Crystal; Space group; System; Theory; Remark; Result
Ti3VTe8; R-3m; neutral Ti vacancy, 24-atom cell; HSEsol; -; "net spin moment of the cell 2.518 μB; largest spin moment on one atom 1.923 μB"
Al1 Co4 Ti3; P4/mmm, #123; mercury at the aluminum position, 1 in 4; PBEsol; doubtful: two programs disagree under PBEsol; net spin moment of the cell 8.274 μB
InGa3Al2N6; C2; Si substituting for N (site 1 of 3), 1 in 18; r2SCAN+D3(BJ); -; "net spin moment of the cell 1 μB; largest spin moment on one atom 0.210 μB"
Br3 Co1 Fr1; P6_3/mmc, #194; neutral bromine vacancy, 30-atom cell; r2SCAN; -; "net spin moment of the cell 17 μB; largest spin moment on one atom 2.509 μB"